{"formula": "KTi2VO6", "sg": "P-1", "xc": "r2SCAN+rVV10", "enthalpy of formation [eV/atom]": -3.03}
{"formula": "YPaPt2", "sg": "Pmmn", "xc": "r2SCAN", "enthalpy of formation [eV/atom]": -1.21}
{"formula": "chalcopyrite silver indium ditelluride", "xc": "r2SCAN", "enthalpy of formation [eV/atom]": -0.38, "experiment": "formation enthalpy = -123 kJ/mol"}
{"formula": "Mn5PtSn2", "sg": "P4/mmm", "xc": "PBE", "enthalpy of formation [eV/atom]": 0.01}
{"formula": "Pt2Be", "sg": "Cmcm", "xc": "PBEsol", "enthalpy of formation [eV/atom]": -0.49}
{"formula": "KLi6AsS2", "sg": "R-3m", "xc": "r2SCAN", "enthalpy of formation [eV/atom]": -1.16}
{"formula": "AgBaScSe3", "sg": "Cmcm", "xc": "r2SCAN+rVV10", "enthalpy of formation [eV/atom]": -1.67}
{"formula": "LaVO3", "sg": "R-3m", "xc": "PBE+U", "enthalpy of formation [eV/atom]": -3.10}
{"formula": "Mg10O10S", "sg": "P2", "xc": "r2SCAN+rVV10", "enthalpy of formation [eV/atom]": -2.85}
{"formula": "AgMn2Se3", "sg": "Cmc21", "xc": "r2SCAN+rVV10", "enthalpy of formation [eV/atom]": -0.58}
{"formula": "Fe3ZnC", "sg": "R-3m", "xc": "r2SCAN", "enthalpy of formation [eV/atom]": 0.09}
{"formula": "Cs4Sn3Br12", "sg": "P4/m", "case": "spin-restricted", "xc": "r2SCAN+rVV10", "enthalpy of formation [eV/atom]": -1.37}
{"formula": "patronite vanadium tetrasulphide", "sg": "C2/c", "xc": "r2SCAN", "enthalpy of formation [eV/atom]": -0.66}
{"formula": "CuZn2BS4", "sg": "I-42m", "xc": "HSEsol", "enthalpy of formation [eV/atom]": -0.72}
{"formula": "NiCoOF3", "sg": "Pmn21", "xc": "r2SCAN+U", "enthalpy of formation [eV/atom]": -1.96}
{"formula": "RaGe2", "sg": "I41/amd", "xc": "r2SCAN", "enthalpy of formation [eV/atom]": -0.45}